Compound	Space group	Case	Method	Remark	Result
α-quartz SiO2	P3221	Se on O's site, charge 0	r²SCAN	-	Bader charge of O (one atom 5.3 Å from the defect's centre) -1.62 e
clean Au(100) surface after uptake of 11.9 Br atoms/nm²	-	removal of one surface atom as AuBr2(g), 1.34 nm² surface cell	r²SCAN+rVV10	not checked against measurements; a rebuilt layer, which a real surface needn't reach; an upper bound	removal energy (at the easiest site found, with any ligands taken from the surface) 2.44 eV
free pair of neutral cobalt and antimony atoms	-	lowest electronic state found, relative to the separated-atom limit	scalar-relativistic ωB97M-V	not checked against measurements	interaction energy (1.3 Å apart) 41.16 eV; interaction energy (1.4 Å apart) 26.50 eV; interaction energy (1.5 Å apart) 16.66 eV; interaction energy (1.6 Å apart) 10.09 eV; interaction energy (1.8 Å apart) 2.954 eV; interaction energy (2 Å apart) 0.026 eV
clean InP(110) surface	-	reaction Al(CH3)3(g) → Al(CH3)2* + CH3* (dissociative adsorption; Al(CH3)2 goes to the P atom and CH3 to the In atom) at two bonded surface atoms (bare In and bare P), 1.47 nm² supercell	RPBE//r²SCAN+rVV10	not checked against measurements	adsorption energy before reaction (negative if bound) -0.21 eV; reaction energy (from the separated reactants to the product) -0.08 eV
Cu	Fm-3m	interstitial F, another low site, F next to 4 Cu, 1.55 Å from the nearest ideal Cu site	r²SCAN	-	Bader charge of F -0.74 e; Bader volume of F 8.2 Å³
In_Ni defect 4.2 Å beneath the Al/Ni-terminated (110) surface of NiAl	-	-	rev-vdW-DF2	this method missed its lab check on pure metals	substitution energy (In taken from gaseous InH3 minus 3/2 H2, Ni returned to ferromagnetic solid Ni) 1.14 eV
the reaction SiBr2I2* → SiBrI2* + Br* on Si-terminated tetragonal MoSi2(112)	-	-	optB88-vdW//rev-vdW-DF2	not checked against measurements; an adsorbate has partly split	reaction energy (each species adsorbed separately) -0.51 eV
amorphous InZnO_x (In/Zn = 1/3)	-	O atom (neighbours Zn at 1.93 Å (which has 4 O), Zn at 2.08 Å (4 O), In at 2.13 Å (4 O), In at 2.48 Å (6 O); 1.81 Å from the defect) at an O vacancy (charge +2; the missing O was bonded to 4 In; nearest metals In at 2.2 Å, In at 2.5 Å, In at 2.6 Å, In at 2.6 Å and Zn at 2.9 Å)	r²SCAN ΔSCF	not checked against measurements; a learned potential made the glass; without the cell's charged background, about 0.2 eV higher per unit of positive charge	core-level O 1s binding-energy shift (relative to its element's mean in the defect-free film) 0.84 eV
Mo(110) with 3.6 F/nm² on the terrace	-	etch step *MoO2F + *F → MoO2F2(g) (the Mo is an adatom, and takes F from the terrace), 1.12 nm² surface cell	RPBE//r²SCAN+rVV10	not checked against measurements; the initial surface has a lower form	reaction energy (to the separated products) 2.26 eV; reaction energy (to the adsorbed products, before desorption) 0.05 eV; reaction energy (to the adsorbed product in its lowest form found) -0.21 eV
gas-phase dissociative electron attachment e⁻ + YCl2(NEtMe) → YCl(NEtMe)⁻ + Cl	-	-	r²SCAN-D4//ωB97X-D3(BJ)	not checked against measurements	thermochemical threshold energy at 0 K 4.56 eV
the aqueous reaction H2O2 + SiH(GeH3)2(SiH3) → H2O + SiH(GeH3)(SiH3)(OGeH3)	-	undissociated molecules at 1 mol/L in pure water, no explicit solvent	ωB97M-V/C-PCM//B3LYP-D4	checked against only a few measurements	Gibbs energy of reaction at 25 °C -403.2 kJ/mol
a-InGaZnO$_{4}$ obtained at a quenching rate of 270 K ps⁻¹	-	O atom (neighbours Ga at 1.89 Å (which has 4 O), Zn at 2.06 Å (4 O), In at 2.27 Å (4 O), In at 2.45 Å (5 O); 2.45 Å from the defect) at an O vacancy (charge +1; the missing O was bonded to 3 In and 1 Ga; nearest metals In at 1.5 Å, In at 2.1 Å, In at 2.4 Å, Ga at 2.8 Å and In at 3.6 Å)	LAK on r²SCAN geometries	not checked against measurements; a learned potential made the glass; this form is never the stable one in HSE06	isotropic ¹⁷O hyperfine coupling -56.2 MHz; principal ¹⁷O hyperfine value (smallest in size) -49.7 MHz; principal ¹⁷O hyperfine value (middle in size) -49.9 MHz; principal ¹⁷O hyperfine value (largest in size) -69.1 MHz
the aqueous cleavage of the Ge-O bond of Ge(OH)F2-OGe(OH)3 (a cluster model of GeO2) by HF	-	3 further explicit waters, etchant at 1 mol/L, an alternative to the lowest path found, associative path	LC-ωPBE-D3(BJ)/SMD//B3LYP-D4	this method missed its lab check	Gibbs energy barrier at 25 °C (largest rise from the reactants or any minimum reached first) 43.5 kJ/mol
SiH$_{2}$Cl on Br-covered, Si-terminated TiSi$_{2}$(111) (C54 phase, Br coverage 8.8 nm⁻²)	-	surface cell area 1.36 nm²	rev-vdW-DF2	this method missed its lab check on clean surfaces; the surface itself rearranges; the layer has a lower arrangement that the search missed; the search may have missed a lower arrangement of the layer; may include a further rebuilding of the surface; the layer is metastable	formation energy (against SiH4(g), HCl(g) and H2(g)) -0.59 eV; change in adsorption energy from the clean surface (positive if weaker) 0.76 eV
bare β-Si3N4(0001)	-	surface Si atom (bonded to 3 N, and to S of the adsorbate; 0.3 Å below the adsorbate-free surface's top heavy atom) beside intact adsorbed EtSH, coverage 0.67 per nm²	PBEsol ΔSCF on r²SCAN+rVV10 geometries	its lab check passed, but had no case like this; the surface is metastable, as it has a lower form; at best metastable, as a reacted form is lower	core-level Si 2p3/2 binding energy (from the vacuum level of the adsorbate-free surface, calibrated to one measured line) 106.80 eV; core-level Si 2p3/2 binding-energy shift (relative to the substrate's own line) 0.07 eV
reaction CF$_{3}$CHFCHF$_{2}$(g) + e⁻ → CF$_{3}$CHF⁺(g) + CHF$_{2}$(g) + 2e⁻	-	parent molecule: 1,1,1,2,3,3-hexafluoropropane	B2GP-PLYP-D3(BJ)//ωB97X-D3(BJ)	this method's mean absolute error is over its lab check's limit	thermochemical threshold energy at 0 K 13.43 eV
host-network oxygen near the interface of a-InGaZnO$_{4}$ covered by a-Al$_{2}$O$_{3}$	-	0.7 Å into the amorphous InGaZnO4 from interface 2, total charge +1, reaction: O-H → H on another O, sought towards the channel's middle	r²SCAN + harmonic transition-state theory	one path at one site in one model; only H's modes are counted; no tunnelling; not checked against measurements	kinetic isotope effect on the forward rate, hydrogen over deuterium (at 125 °C) 3.7; kinetic isotope effect on the forward rate, hydrogen over deuterium (at 400 °C) 2.4
polar orthorhombic (Pca21) Hf$_{0.5}$Zr$_{0.5}$O$_{2}$ with Sc on 6.25% of the cation sites and compensating vacancies on 1.56% of the O sites	-	(001) film, +2% biaxial strain, Hf$_{15}$Zr$_{15}$Sc$_{2}$O$_{63}$ SQS cell, homogeneous polarization switching with polar and spacer layers interchanged	r²SCAN+rVV10	not checked against measurements; the path passes a structure below both polar states	switching barrier 18.3 meV per formula unit
bare Ru(0001)	-	Br atom (bonded to 3 Ru of the surface) of adsorbed atomic Br, coverage 0.99 per nm²	PBEsol ΔSCF on r²SCAN+rVV10 geometries	-	core-level Br 3d5/2 binding energy (from the Fermi level, calibrated to one measured line) 69.40 eV
adlayer of EtCp on Ni-terminated δ-Ni2Si(100) (axes b < a < c)	-	surface cell area 1.57 nm²	rev-vdW-DF2	-	work function (2.5 per nm²) 4.04 eV; mean Bader charge per adsorbate (2.5 per nm²) -0.32 e; work function (3.8 per nm²) 4.01 eV; mean Bader charge per adsorbate (3.8 per nm²) -0.35 e
the gas-phase dissociative ionization e⁻ + C6F12O → CF3CF2C(O)C(CF3)2 + F⁺ + 2 e⁻	-	parent molecule: perfluoro(2-methyl-3-pentanone)	r²SCAN-D4//ωB97X-D3(BJ)	-	thermochemical threshold energy at 0 K 21.74 eV
Ta$_{2}$AlC	P6$_{3}$/mmc, #194	$\mathrm{H_{i}}$ migration, over-barrier hopping only, fastest axis, (001) in-plane, in H$_{2}$ at 1 bar, treated as a dilute solid solution with no compound precipitating	r²SCAN + harmonic transition-state theory	not checked against measurements	log10 of the permeability in atoms/(m s) (100 °C) 7.1; log10 of the permeability in atoms/(m s) (400 °C) 12.4; log10 of the permeability in atoms/(m s) (800 °C) 14.9
surface reaction CHC* + O* ⟶ C2* + OH* on the Ir(111) slab	-	-	optB88-vdW//rev-vdW-DF2	the same calculation in rev-vdW-DF2 missed its lab check	activation barrier from the separately adsorbed reactants 1.63 eV
the gas-phase dissociative ionization e⁻ + Ru(CO)3(PMe3) → Ru(CO)3⁺ + PMe3 + 2 e⁻	-	-	ωB97M-V//ωB97X-D3(BJ)	not checked against measurements; far from the other functionals	thermochemical threshold energy at 0 K 9.20 eV